When VNbO4 in Imm2 is calculated with PBE, the magnetic moment is 0.33 μB/atom. We ran SCAN on orthorhombic CrVO4 in Cmcm (-1.5% uniaxial strain along [001], other dimensions held) and found that its magnetic moment is 0.50 μB/atom. We ran PBEsol on orthorhombic iron nickel oxide (Fe2Ni2O) in Cmmm and found that its magnetic moment is 1.50 μB/atom. We ran PBEsol on trigonal Mn3Co6Ga2Sn intermetallic in P-3m1 and found that its magnetic moment is 1.10 μB/atom.